Calculated properties

## silicon vacancy near the interface of SiO2 with the (001) surface of relaxed Si0.5Ge0.5, 0.8 Å into the Si0.5Ge0.5 from interface 2, at a site bonded to 1 Ge + 2 O + 1 Si
HSE06 results
remark: one site in one model; shallow levels aren't counted; the defect moves or rebonds away from this site
most stable defect charge state with the Fermi energy at the valence-band maximum of Si0.5Ge0.5: 0.00 e
thermodynamically stable charge state at EF = E_CBM in Si0.5Ge0.5: -2 e

## amorphous InZnO_x (In/Zn = 5/1), O atom (bonded to 4 In at 2.10 to 2.54 Å), defect-free quenched configuration #4
HSE06 on r2SCAN geometries results
remark: such values missed their lab check; a learned potential made the glass
¹⁷O quadrupole coupling constant (C_Q): -2.49 MHz

## the reaction Ru(Me-amd)* + H* → Ru* + HMe-amd* on Al/Ru-terminated RuAl(110), HMe-amd: N,N'-dimethylacetamidine, Me-amd: N,N'-dimethylacetamidinate
optB88-vdW//rev-vdW-DF2 results
remark: this method puts whole depositions too far uphill
surface reaction energy ΔE, each adsorbate in its own cell: 0.50 eV

## Hf-doped MgZnO2 (Pmc2₁), 6.25% Hf_Mg, 1.3×10²¹ cm⁻³, periodically doped ordered alloy, neutral impurities, r2SCAN cell parameters from before doping, excluding SOC
HSE06 on r2SCAN geometries results
remark: not checked against measurements
Fermi energy measured from the bottom of the conduction band for rigid filling of the undoped host bands with as many electrons: 1.589 eV
rigid-band density of states at the Fermi level of the undoped host at the same electron concentration: 3.3e+21 per eV per cm³

## α-cristobalite SiO2(101) at a hydroxyl coverage of 4.9 nm⁻² (one OH per silanol Si), reaction O-AlEt2* + H2O2 → O-AlEt(OOH)* + C2H6 (co-reactant's ligand exchange; following O-H* + AlEt3 → O-AlEt2* + C2H6; the grafted Al is bonded to one O and one OH of the surface), 1.63 nm² surface cell
HSE06-D3(BJ)//r2SCAN+rVV10 with a ωB97M-V cluster correction results
remark: not checked against measurements; includes a rearrangement after desorption
energy change on desorption of the product molecule (adsorbed → gas): -0.07 eV

## diamond cubic Si in Fd-3m, Ga on Si's site next to interstitial Ni, charge 0, spin 1/2, about Cs symmetry, nucleus: Si with 4 Si at 2.36 Å, 5.88 Å from the atom with the most spin, mean of 2 alike
r2SCAN on HSE06 geometries results
remark: the isotropic part lacks core polarization
isotropic HFCC of ²⁹Si: -11.5 MHz
anisotropic ²⁹Si hyperfine constant b (A∥ = a + 2b): -2.61 MHz

## interstitial O in amorphous In-Zn oxide (In:Zn = 1:3), at a site where it rests at charge 0 as a peroxide ion, with O bonded to Zn at 1.94 Å, Zn at 2.08 Å, Zn at 2.15 Å, and O bonded to Zn at 1.99 Å, Zn at 2.14 Å, Zn at 2.29 Å
HSE06 (relaxed in HSE06) results
remark: a learned potential made the glass; not checked against measurements, and a related check on crystals missed; the RPA puts such levels lower in energy; one site in one model; includes a lasting rearrangement of the glass
charge-state transition level (0/2−) under the CBM: 0.58 eV

## the gas-phase dissociative ionization e⁻ + AsMe2(OiPr) → AsMe2⁺ + OiPr + 2 e⁻
B2GP-PLYP-D3(BJ)//ωB97X-D3(BJ) results
remark: not checked against measurements
thermodynamic threshold energy at 0 K: 11.00 eV

## a-InGaZnO (In:Ga:Zn = 1:3:2), O atom (bonded to 1 In, 2 Ga and 1 Zn; to 2 In and 1 Zn without the defect; 2.91 Å from the defect) at interstitial H (charge -1; as a hydroxyl; nearest metals Ga at 2.4 Å, Zn at 2.5 Å, In at 2.6 Å, Zn at 2.8 Å and Zn at 2.8 Å)
LAK on r2SCAN geometries results
remark: such values missed their lab check; a learned potential made the glass; metals trap two of the electrons, and in HSE06 such forms are almost never as stable as charge +1
¹⁷O quadrupole coupling constant (C_Q): 3.30 MHz

## Ga2O3 in the amorphous state, O atom (bonded to 3 Ga; 3.64 Å from the defect) at interstitial H (charge -1; as a hydroxyl; nearest metals Ga at 2.3 Å, Ga at 2.5 Å, Ga at 2.7 Å, Ga at 2.8 Å and Ga at 3.0 Å)
HSE06 on r2SCAN geometries results
remark: such values missed their lab check; a learned potential made the glass; metals trap two of the electrons; includes a lasting rearrangement of the glass
¹⁷O quadrupole coupling constant (C_Q): 6.34 MHz

## a-InGaZnO (In:Ga:Zn = 2:3:1), Zn atom (bonded to 4 O; 2.65 Å from the defect) at interstitial H (charge -1; as a hydroxyl; nearest metals Zn at 2.3 Å, Zn at 2.4 Å, Ga at 2.5 Å, Ga at 2.6 Å and Zn at 2.7 Å)
LAK on r2SCAN geometries results
remark: such values missed their lab check; a learned potential made the glass; metals trap two of the electrons, and in HSE06 such forms are almost never as stable as charge +1
electric quadrupole interaction constant C_Q(⁶⁷Zn): -11.8 MHz

## amorphous GaZnO_x (Ga/Zn = 1/1), Zn atom (with a share of the trapped electrons; neighbours O at 1.95, 1.96 and 2.50 Å; nearest metal Ga at 2.34 Å; 2.27 Å from the defect) at interstitial H (charge -1; as a hydroxyl; nearest metals Zn at 2.2 Å, Zn at 2.3 Å, Zn at 2.4 Å, Zn at 2.5 Å and Zn at 2.8 Å)
HSE06 ΔSCF on r2SCAN geometries results
remark: not checked against measurements; a learned potential made the glass; metals trap two of the electrons; includes a lasting rearrangement of the glass; without the cell's charged background, about 0.2 eV higher per unit of positive charge
Zn 2p binding energy relative to the average for zinc in the defect-free film: 0.20 eV

## polar α-In2Se3-type monolayer Ga2Se3 covered with a monolayer of ZrSe2, 1×1 ZrSe2 on the octahedral side of a 1×1 polar layer, the latter strained to match with its dipole pointing away from the interface
HSE06-D3(BJ) on r2SCAN+rVV10 geometries results
remark: not checked against measurements
electrostatic potential offset of the upper vacuum from the lower vacuum: -1.307 V

## Hf0.5Zr0.5O2 (orthorhombic, (100) orientation) on SiO2 (amorphous), Hf atom (bonded to 1 N at 2.00 Å and 5 O at 2.00 to 2.31 Å; bonded to the added N; 0.6 Å into the orthorhombic Hf0.5Zr0.5O2 from the interface) at an O vacancy with added N (charge -1; 0.8 Å into the orthorhombic Hf0.5Zr0.5O2 from the interface) in a stack
r2SCAN ΔSCF on HSE06 geometries results
remark: atoms' shifts narrowly missed their lab check; one small model of the interface; the alloy is an ordered stand-in; the frozen core made Hf's shifts 21% too large in test molecules
hafnium 4f binding-energy shift relative to the mean line inside defect-free orthorhombic Hf0.5Zr0.5O2: -0.71 eV

## amorphous GaZnO_x (Ga/Zn = 2/1), O atom (bonded to 2 Ga and 1 Zn; 2.37 Å from the defect) at interstitial H (charge -1; as a hydroxyl; nearest metals Ga at 2.4 Å, Ga at 2.5 Å, Ga at 2.6 Å, Ga at 2.8 Å and Zn at 3.0 Å)
HSE06 on r2SCAN geometries results
remark: such values missed their lab check; a learned potential made the glass; metals trap two of the electrons; includes a lasting rearrangement of the glass
¹⁷O quadrupole coupling constant (C_Q): 6.48 MHz

## CH3CH(CH)NCHCNC(CH3)CH3 on Co/Si-terminated CoSi2(110)
rev-vdW-DF2 results
remark: this method missed its lab check
energy of formation from CH4(g), NH3(g) and H2(g): 7.17 eV

## non-polar orthorhombic (Pbcn) HfO2 with La on 6.25% of the cation sites and Nb on 6.25% of the cation sites, clamped to the polar phase's (001) plane at 0% biaxial strain, in its own lowest orientation, one quasi-random Hf28La2Nb2O64 cell
r2SCAN results
remark: not checked against measurements
shortest axis of the pseudocubic unit cell: 5.070 angstrom
middle pseudocubic lattice parameter: 5.276 angstrom
longest edge of the pseudocubic cell: 5.656 angstrom

## solid Os(CO)4Cl2, molecular crystal, space group C2/c, 2 formula units per primitive cell
r2SCAN+rVV10//rev-vdW-DF2 results
remark: the same calculation in rev-vdW-DF2 missed its lab check on differences between like compounds; melting and decomposition are ignored
log₁₀(P_sat/Pa) at 0 °C: -3.0
log₁₀(P_sat/Pa) at 25 °C: -1.5
log₁₀(P_sat/Pa) at 50 °C: -0.1
log₁₀(P_sat/Pa) at 100 °C: 2.0
temperature for a sublimation pressure of 1 Torr: 377 K

## O interstitial near the amorphous HfO2/amorphous InGaZn4O7 interface, z = 0.5 Å into a-InGaZn4O7 (z = 0 at interface 1), nearest bonded atoms 2 O at q = +2, 2 Hf and 1 Zn at q = -2
r2SCAN results
remark: one site in one model; a metastable level in HSE06; the glass itself may hold the carrier; includes a wider rearrangement of the stack; the defect moves or rebonds away from this site; the same calculation in HSE06 missed its lab check
Fermi level above the amorphous InGaZn4O7 VBM at which charge states -1 and -2 have equal formation energy: 0.96 eV

## monolayer MoS2, with one top S in 16 missing, etch step CH3Cl(g) → CH3 (near the surface, with no covalent bond to it) + Cl (on 3 Mo) (CH3Cl breaking its C-Cl bond), 1.40 nm² cell
transition-state theory on r2SCAN+rVV10 results
remark: not checked against measurements
log10 of the reaction rate per free site in s⁻¹ from the gas phase at 1 Torr and 25 °C: -6.2
log10 of the reaction rate per free site in s⁻¹ from the gas phase at 1 Torr and 250 °C: -2.5
log10 of the reaction rate per free site in s⁻¹ from the gas phase at 1 Torr and 600 °C: -0.3
base-10 logarithm of the first-order rate constant in s⁻¹ for reaction of the adsorbed reactant at 25 °C: -1.5
base-10 logarithm of the first-order rate constant in s⁻¹ for reaction of the adsorbed reactant at 250 °C: 3.8
base-10 logarithm of the first-order rate constant in s⁻¹ for reaction of the adsorbed reactant at 600 °C: 6.7

## decomposition of surface-bound SiH4 to surface-bound SiH3 and H on Mo(321) with 10.8 coadsorbed F atoms per nm², 1.11 nm² surface supercell
RPBE//rev-vdW-DF2 results
remark: the saddle has no imaginary mode on a rigid slab; the layer rearranges into a higher form than its reference, and a lower one may exist
transition-state level on the energy profile, with the gas-phase reactant as zero: 0.23 eV

## reaction Ti(cyclo[CCHCHCHCH])* → Ti* + cyclo[CCHCHCHCH]* on Al-terminated γ-TiAl(110) precovered with 15.3 Al per nm², 1.37 nm² surface supercell
optB88-vdW//rev-vdW-DF2 results
remark: the same calculation in rev-vdW-DF2 missed its lab check on clean surfaces' barriers; the surface itself rearranges; the layer rearranges into a higher form than its reference, and a lower one may exist; the barrier may be far too high, as the path may not begin at the reactant's lowest pose; only an estimate, as no saddle converged
intrinsic activation energy of the surface step, from the adsorbed reactant: 2.43 eV

## HfZrO4 in Pc, monoclinic, O vacancy next to a Mg dopant on a Hf site, O position, neighbour shell 2 Hf + 2 Zr averaging 2.19 Å, spin moment 1 μB at q = -1, 0 μB at q = -2, metastable at q = -1
DD-r2SCAN + one-dimensional multiphonon theory with HSE06 coupling results
remark: depends on where the coupling is taken; such values missed their lab check badly, and real capture can be far faster
σn (direct multiphonon, 300 K, q = -1): 3e-18 cm²

## O dangling bond (backed by one Si) with added F near the interface of SiO2 on Si(001) (model 2), within non-crystalline SiO2, 3.8 Å from interface no. 2
r2SCAN results
remark: one site in one model; shallow levels aren't counted; a lower structure may be missing; the passivant doesn't stay bonded at the defect; the defect moves or rebonds away from this site; its depth differs with its charge
q for all EF within the Si band gap: -1 e